Computed values

GeSnTe<sub>3</sub> [P-31m] | DFT-LDA | electronic density of states near the Fermi level (within about 0.2 eV): 0.400 states/eV per atom
triclinic bismuth niobate, silicon incorporated on the bismuth sublattice (6-fold site), 1 of 4 replaced | DFT (PBEsol) | calculated energy gap between occupied and unoccupied states: 0.733 eV
β-zinc tetraborate, germanium incorporated on the boron sublattice (site 1 of 2), 1 of 16 replaced | DFT (PBEsol) | energy of substitution: 5.32 eV
Bi<sub>6</sub>S<sub>5</sub>Te<sub>3</sub> [Cm] | DFT-LDA (remark: doubtful: it includes the strain energy of another functional's geometry) | mixing energy relative to Bi<sub>3</sub>Te<sub>4</sub> and Bi<sub>3</sub>S<sub>4</sub> in the R-3m structure: 20.08 meV atom⁻¹
Mg7In2 [P-31m], (0001) surface, 7.8 Å film | DFT (r2SCAN) | electronic density of states near the Fermi level (within about 0.2 eV): 0.503 states/eV per atom
pyrite-type palladium pernitride | hybrid DFT (HSE06) (remark: doubtful: the k-points may have missed a band edge, or a crossing of bands) | calculated maximum gap around the Fermi energy: 0.264 eV | calculated energy gap between occupied and unoccupied states: 0.264 eV
AsBNb<sub>2</sub> [P6<sub>3</sub>/mmc] | DFT (PBEsol) | lowest optical-branch frequency at the BZ center (negative for an imaginary mode): 127.0 cm-1
FeCr2S4 [C2/m] | BEEF-vdW | electronic density of states near the Fermi level (within about 0.2 eV): 0.732 states/eV per atom
Heusler AlNi<sub>2</sub>Ta | DFT (PBEsol) | volume: 13.0 Å³ per atom
In<sub>2</sub>Nb<sub>5</sub> [C2/m], (001) surface, film thickness 14.7 Å | HISS | calculated energy gap: 0.00 eV
ZrPd5In4 [P4/mmm] | HSE12s | electronic density of states near the Fermi level (within about 0.2 eV): 0.301 states/eV per atom
Ca4PoTe3 [Pm-3m] | PET-MAD-S 1.6 (machine-learned potential) | transverse elastic wave velocity in the polycrystal: 2.350 km s⁻¹ | θ<sub>D</sub> from elastic constants: 241.4 K